Calculated properties

| Formula | Symmetry | System | Method | Result | observed |
|---|---|---|---|---|---|
| YNi12 intermetallic | I4/mmm | - | DFT (r2SCAN) | net magnetization 0.54 μB per atom | - |
| Cl1 Ne1 O4 Rb1 | F-43m | - | DFT (r2SCAN) | E_f -0.62 eV atom⁻¹ | - |
| LiPF6 | P42/mcm | - | DFT (r2SCAN) | volume per atom 10.4 A^3/atom | - |
| copper gold indium telluride CuAuIn2Te4 | P-42m | - | r2SCAN+rVV10 | net magnetization 0.00 μB per atom | - |
| Cu2 O9 Si4 | C2 | - | DFT (r2SCAN) | volume per atom 15.5 A^3/atom | - |
| cadmium platinum sulfide Cd2PtS4 | Cmmm | - | r2SCAN+rVV10 | net magnetization 0.00 μB per atom | - |
| barium gold oxide Ba3Au2O6 | C2/m | - | DD-r2SCANH with spin-orbit coupling | DD-r2SCANH minimum direct gap minus fundamental gap 0.00 eV | - |
| Sc2TiNi9 | R-3m | - | DFT-PBE | density ρ 7.10 g cm⁻³; ΔE vs. competing phases 99 meV atom⁻¹; cohesive energy 5.05 eV atom⁻¹; DOS at EF 1.26 per eV per atom | - |
| cesium lead tantalum oxide CsPbTaO5 | C2/m | - | DFT (r2SCAN) | volume per atom 17.4 A^3/atom | - |
| RbCrSnO4 | Pm | - | r2SCAN+U | E_f -2.07 eV atom⁻¹ | - |
| manganese vanadium bromide Mn2VBr6 | P2/m | transition: Curie | r2SCAN+rVV10 fit to orders, mean field | TC^MFA (total-energy mapping) 55 K | - |
| palladium bromide PdBr2 | C2/c | - | hybrid DFT (HSE06) | calculated direct band gap 2.32 eV | - |
| Br2 Fe2 O5 Sr3 | I4/mmm | double counting: following, kelvin: 600 | PBEsol+DMFT at 600 K | magnetic-ion contribution to the states at the poorer edge of that gap 45 % | - |
| As2 Br9 K3 | P-3m1 | - | r2SCAN+rVV10 | calculated energy gap 1.97 eV | - |
| sodium beryllium antimonide NaBeSb | P63/mmc | - | hybrid DFT (HSE06) | calculated direct band gap 2.12 eV; density ρ 3.69 g cm⁻³; ΔE vs. competing phases -4 meV atom⁻¹ | density 3.71 g/cm³ (Ni2In type, directly measured density) |
| SrCaMn2O6 | Pmn21 | - | r2SCAN+U | net magnetization 0.00 μB per atom | - |